G0W0@ωB97X-D3(BJ)//ωB97X-D3(BJ) gives gaseous AsMe2(SMe) (name: (methanethiolato)dimethylarsine) a binding energy of the occupied level numbered 7 from the HOMO, degenerate sets counted once of 14.7 eV, a binding energy of the occupied level numbered 8 from the HOMO, degenerate sets counted once of 14.9 eV and a binding energy of the occupied level numbered 9 from the HOMO, degenerate sets counted once of 17.5 eV.

PBE0-D3(BJ)//ωB97X-D3(BJ) gives the gas-phase dissociation Ti(NEt2)4 → Ti(NEt2)3 + NEt2 (remark: not checked against measurements) a BDE at 0 K of 3.17 eV.

r²SCAN with HSE06 band edges gives a N interstitial in cubic Sc₂O₃ (remark: a lower state may be missing; the host's gap may be too narrow) a (3+/2+) defect level above the top of the valence band of 0.79 eV, a (3+/2+) defect level below the bottom of the conduction band of 4.90 eV, an acceptor ionization energy (0/-) of 2.77 eV and a (0/-) defect level below the bottom of the conduction band of 2.93 eV.

ωB97X-D3(BJ) predicts that the gas-phase abstraction MoCp2Cl2 + SiCl3 → MoCp2Cl + SiCl4 has a ΔrS(298 K, 1 bar) of -22.6 J/(mol K) and a change in zero-point energy on reaction of -2.1 kJ/mol.

LAK on r²SCAN geometries gives an In atom (bonded to 6 O; 3.85 Å from the defect) at an O vacancy (charge +2; the missing O was bonded to 4 In; nearest metals In at 2.3 Å, In at 2.5 Å, In at 2.5 Å, In at 3.1 Å and In at 3.6 Å) in amorphous indium gallium zinc oxide with an atomic ratio of In:Ga:Zn = 10:1:1 (remark: such values missed their lab check, which had only other elements; a learned potential made the glass) a C_Q(¹¹⁵In) of 93 MHz.

r²SCAN on HSE06 geometries gives N on O's site next to Zn on In's site in bixbyite In2O3 [Ia-3] (charge +3, spin 1/2, on the In site with 6 O at a mean 2.19 Å, about C1 symmetry, nucleus: In with 5 O at 2.07 to 2.17 Å, 3.69 Å from the atom with the most spin) a local spin population from Voronoi analysis of 0.001 electrons.

r2SCAN gives the recoil ejection of HF from the surface of rearranged form of amorphous HfO2 with F, then modified (added HF: 5.0 per nm²) (whole HF group kicked along the outward surface normal, 1 F–Hf bond to the surface, group's F atom 2.49 Å below the topmost atom, 1.19 nm² cell, 0 K) (remark: a learned potential made the glass) a F–Hf bond length to the surface before the recoil of 2.34 Å, a F-H bond length within the group before the kick of 1.03 Å, an initial net Bader charge of the group of -0.04 e, a pre-kick Bader charge of the kicked F of -0.83 e and an average Bader charge on the bonded Hf neighbours prior to recoil of 2.64 e.

r2SCAN gives V_O with added N near the a-HfO₂/a-InGa₃Zn₂O₈ interface (0.1 angstroms inside the HfO₂ (amorphous) from interface 2) (remark: one site in one model; the defect moves or rebonds away from this site; a lower structure may be missing; the passivant doesn't stay bonded at the defect; includes a wider rearrangement of the stack; its depth differs with its charge; not checked against measurements) a nitrogen binding energy (positive when bound, relative to the free atom) for EF at the top of the valence band of amorphous InGa₃Zn₂O₈ of 4.31 eV.

r²SCAN+rVV10 predicts that a supported cluster of 3 niobium atoms on bare β-Si₃N₄(0001) (most stable configuration found, no reaction with the surface) (remark: this method missed its lab check; a much lower form may have been missed; the surface is metastable, as it has a lower form) has an excess energy per atom relative to the bulk metal of 0.25 eV and an average binding energy per atom of the supported cluster, free-atom reference (positive = bound) of 6.51 eV.

r²SCAN-D4/SMD//B3LYP-D4 gives the breaking of the Si-Ge bond in a cluster model of SiGe, SiH₂(GeH₃)-GeH₃, on reaction with OH⁻ in the aqueous phase (cluster-continuum, 1 added explicit waters, etchant at 1 M, addition–elimination via an adduct) (remark: this method missed its lab check; with so few waters the barrier may be far off; ωB97M-V's barriers for Ge and SiGe are far above those from measured etch rates) a ΔG‡ at 25 °C (maximum rise in G from the reactants or any prior minimum) of 37.9 kJ/mol and a per-bond log10 TST rate (rate in s⁻¹) for 1 M etchant at T = 25 °C of 6.2.

r²SCAN+rVV10 gives the reaction Si3H8(g) → Si2H5* + SiH3* (dissociative adsorption) at two top atoms that face each other across a trough (bare Si and bare Si) on otherwise H-passivated Si(110) surface (surface cell area 1.25 nm²) (remark: not checked against measurements) an adsorption energy prior to reaction, negative for binding of -0.35 eV and an energy of the product relative to the separated reactants of -2.51 eV.

r²SCAN+rVV10 gives an N atom (in C8H21N2Si; bonded to H, C and Si; donating an H bond to O) of reacted SiH2(NHtBu)2 (split into C8H21N2Si (on Cu and O) and OH (with O from the slab, with no bond to the surface)) on clean Cu₂O(111) slab (coverage 0.81 × 10¹⁴ cm⁻²) (remark: another termination may be more stable; the surface is metastable, as it has a lower form; includes a rearrangement of the slab; other products may be lower) a r(N-H) of 1.02 Å, a r(N-C) of 1.47 Å, a r(N-Si) of 1.70 Å, a H···acceptor distance of the hydrogen bond donated to O of 2.21 Å and a height z (z = 0 at the top heavy atom of the adsorbate-free surface) of 2.0 Å.

transition-state theory on r²SCAN+rVV10 gives the etch step (*O)3SiF + H(g) → (*O)2SiHF + *O• (H• breaking the Si-O back bond, from the Si side) on amorphous SiO₂ with 4.1 F/nm² (initial first coordination shell of one Si: F at 1.56 Å and O at 1.61, 1.62, 1.63 Å, in-plane cell area 1.45 nm²) (remark: this method missed its lab check on barriers; one patch of a glass that a learned potential made; one site of one small amorphous model; semilocal DFT tends to lower or remove radicals' barriers; the surface is metastable, as it has a lower form) a log10 of the reaction rate per free site (s⁻¹) from the gas at 1 Torr and 25 °C of -33.9, a log10 of the reaction rate per free site (s⁻¹) from the gas at 1 Torr and 250 °C of -17.1 and a log10 of the reaction rate per free site (s⁻¹) from the gas at 1 Torr and 600 °C of -8.3.

r²SCAN ΔSCF gives a random atom in amorphous In-Zn oxide (In:Zn = 1:2) (defect-free) (remark: not checked against measurements; a learned potential made the glass) a Zn 2p binding energy shift scatter (1σ, 14 sites) of 0.22 eV, a Zn 2p ⟨ΔEb⟩ over the 9 sites with bonds to 4 O (zero at the mean Zn binding energy of the film without defects) of 0.07 eV and a Zn 2p ⟨ΔEb⟩ over the 3 sites with bonds to 5 O (zero at the mean Zn binding energy of the film without defects) of -0.04 eV.

ωB97X-D3(BJ) predicts that the gas-phase protolysis TaH3Cp2 + N2H4 → TaH2(NH2NH)Cp2 + H2 has a Δ‡S at 298 K and 1 bar (singlet PES, referenced to separated reactants) of -167.1 J/(mol K) and a ZPE(TS) − ΣZPE(isolated reactants) for the singlet path of 0.5 kJ/mol.

HSE06 predicts that a B atom occupying an O lattice site in rutile GeO₂ [P4₂/mnm] (remark: the host's gap may be too narrow) has a (3+/+) defect level above the top of the valence band of 3.01 eV and a (3+/+) defect level below the bottom of the conduction band of 0.77 eV.